compound, space group, system, method, remark, result
Hf (hafnium metal), P63/mmc, Si at an interstitial site, PBEsol on r2SCAN geometries, not checked against measurements, E_sol(Si) vs. bulk Si 0.86 eV
TiTaN2, I41/amd, "In on Ti's site, an ordered alloy", RPBE on r2SCAN geometries, not checked against measurements, "In impurity formation energy, referenced to bulk In and bulk Ti 5.60 eV"
amorphous TiSi2O6, -, "one He atom, at one cell's lowest site, centred 3.04 Å from the nearest atom of the undisturbed glass, closest contact He to O 3.03 Å", PBE0-D3(BJ) on r2SCAN+rVV10 geometries, not checked against measurements; a learned potential made the glass, "E_sol (vs. free gas, < 0 if bound) -0.05 eV"
NiSi (nickel monosilicide), Pnma, Cd dopant on a Ni site, optB86b-vdW on r2SCAN geometries, not checked against measurements, "Cd impurity formation energy, referenced to bulk Cd and bulk Ni 3.44 eV"
Ti2AlC, P63/mmc, Hf dopant on an Al site, RPBE on r2SCAN geometries, not checked against measurements, "Hf impurity formation energy, referenced to bulk Hf and bulk Al 1.34 eV"
excess Al atom in non-crystalline GeSe, -, "charge +2, Fermi level at the gap centre, ⟨lowest-energy site⟩ averaged over the simulation cells", r2SCAN meta-GGA, not checked against measurements; a learned potential made the glass; charge or spin leaves the guest in some cells, E_sol vs. bulk Al -0.50 eV; solution energy relative to an isolated Al atom -4.09 eV
Ni2Al3, P-3m1, Zr dopant on a Ni site, PBEsol on r2SCAN geometries, not checked against measurements, "Zr impurity formation energy, referenced to bulk Zr and bulk Ni 2.67 eV"
RuAl, Pm-3m, Cr on Al's site, optB86b-vdW on r2SCAN geometries, not checked against measurements, "Cr impurity formation energy, referenced to bulk Cr and bulk Al 1.18 eV"
TaN (tantalum(III) nitride), P-62m, "Ag dopant on a Ta site, most favorable crystallographically distinct site", RPBE on r2SCAN geometries, not checked against measurements; may not be converged with the cell's size, "Ag impurity formation energy, referenced to bulk Ag and bulk Ta 4.32 eV"
excess Co atom in non-crystalline HfAl2O5, -, "charge +2, Fermi level at the gap centre, ⟨lowest-energy site⟩ averaged over the simulation cells", r2SCAN+rVV10 on r2SCAN geometries, not checked against measurements; a learned potential made the glass, E_sol vs. bulk Co 0.39 eV; solution energy relative to an isolated Co atom -4.50 eV
IrO2 (iridium(IV) oxide), P42/mnm, "Ag dopant on an O site, chemical potentials bounded by the elemental phases or spontaneous vacancy formation, competing compounds not considered", RPBE on r2SCAN geometries, not checked against measurements, "solution energy of Ag under Ir-rich conditions, relative to bulk Ag 5.23 eV; solution energy of Ag under O-rich conditions, relative to bulk Ag 6.14 eV"
HfB2 (hafnium diboride), P6/mmm, "Be dopant on a B site, chemical potentials bounded by the elemental phases or spontaneous vacancy formation, competing compounds not considered", optB86b-vdW on r2SCAN geometries, not checked against measurements; may not be converged with the cell's size, "solution energy of Be under Hf-rich conditions, relative to bulk Be -0.82 eV; solution energy of Be under B-rich conditions, relative to bulk Be 0.75 eV"